1. Al4Zr2C5 [R-3m], F substituting for C (next to 3 Al and 3 Zr), 1 in 20: OFR2 D(E) averaged from about 0.4 eV below to about 0.4 eV above EF 0.147 states/eV per atom
2. Co2LaBP [#107], neutral La-site vacancy (V(La)), 25-atom simulation cell: DFT (r2SCAN) D(E) averaged from about 0.4 eV below to about 0.4 eV above EF 0.541 states/eV per atom
3. BiAgCuO4 [#2]: DFT (r2SCAN) D(E) averaged from about 0.4 eV below to about 0.4 eV above EF 0.254 states/eV per atom, spin polarisation near the Fermi level 33.62 %, maximum atom-resolved spin moment 0.540 Bohr magnetons
4. PtPdNi2 [R3m]: EAM (force field) elastic constant C44 44.05 GPa, Poisson's ratio (Hill) 0.365, polycrystalline longitudinal sound velocity 4.246 km s⁻¹, transverse wave speed cT in a polycrystalline solid 1.960 km s⁻¹, Debye temperature from elastic constants 280.6 K
5. PtRh2Fe (100) [#119], film 3.8 angstroms in thickness: DFT (PBEsol) net spin moment 1.0 μ_B/atom
6. lutetium orthotantalate [#88]: revTPSS (remark: doubtful) effective mass of electrons 2.27 m₀
7. SnPd5 (110) [#67], film 9.1 angstroms in thickness: DFT (r2SCAN) surface energy per unit area 1.3 J m-2
8. cubic Laves phase Cr2Ta: HISS D(E) averaged from about 0.4 eV below to about 0.4 eV above EF 0.513 states/eV per atom
9. tetragonal strontium molybdate(VI), Ir dopant on a Sr site (Ir(Sr)), 1 in every 4 substituted: DFT (PBEsol) calculated E_LUMO − E_HOMO 0.266 eV
10. Ta2CN [#164], F dopant on a N site (F(N)), 1 in every 8 substituted: DFT (PBEsol) ΔE_sub 0.9 eV
11. aluminum(III) oxide (10-10) [#194], film 7.8 angstroms in thickness: sX-LDA EA 3.4 eV [experiment: Al2O3 (phase not stated): electron affinity 1.92 eV]
12. Ga2ZnPdSr (100) [#119], film 8.7 angstroms in thickness: PET-OMat-S (machine-learned potential) surface energy per unit area 0.7 J m-2
13. Zr5MnSb2 [I4/mcm], (101) surface, 12.2 Å film: MS-PBEl (remark: doubtful) D(E) averaged from about 0.2 eV below to about 0.2 eV above EF 0.892 states/eV per atom, spin polarisation near the Fermi level 10.40 %, maximum atom-resolved spin moment 2.317 Bohr magnetons
14. NiCo8Zr3 [#8]: DFT (r2SCAN) lattice constant a 8.381 Å, lattice parameter b 4.839 Å, c-axis lattice parameter 8.338 Å
15. NiIr4W5 [#123]: r2SCAN+rVV10 calculated band gap 0.0 eV
16. NaSiGe5 [#36]: DFT (PBEsol) volume 21 Å³/atom
17. In2TaTi3 [#123], Nb dopant on a Ta site (Nb(Ta)), 1 in every 4 substituted: r2SCAN+SOC D(E) averaged from about 0.4 eV below to about 0.4 eV above EF 0.805 states/eV per atom
18. Pt3FeY2Ge4 [#115], Ir dopant on a Pt site (Ir(Pt)) (4-fold site), 1 in every 12 substituted: r2SCAN+SOC D(E) averaged from about 0.4 eV below to about 0.4 eV above EF 0.449 states/eV per atom
19. PdSnS4 [C2/m], neutral S interstitial, 36-atom cell, from the pure elements: HSE06+D3(BJ) (remark: doubtful: it includes the strain energy of another functional's geometry) defect formation energy 1.1 eV
20. gallium(II) oxide [#71]: r2SCAN+rVV10 ΔHf -1.7 eV atom⁻¹
21. Pt12ScMg3 [#123], neutral Mg-on-Pt antisite (Mg(Pt)) (site 3 of 5), 32-atom simulation cell: DFT (r2SCAN) mean radial displacement of the defect's first coordination shell (positive outward) -0.010 Å, maximum host-atom displacement 0.032 Å
22. GaPt6Ba2As (11-20) [#166], film 10.0 angstroms in thickness: DFT (PBEsol) D(E) averaged from about 0.2 eV below to about 0.2 eV above EF 0.473 states/eV per atom
23. HgCd6Te7 [#160], neutral Te-site vacancy (V(Te)) (site 3 of 7), 42-atom simulation cell: sX-LDA calculated widest band gap in the vicinity of the Fermi level 0.868 eV, calculated E_LUMO − E_HOMO 0.868 eV
24. Sn2STe [Pmc21]: hybrid DFT (HSE06) calculated band gap 0.6 eV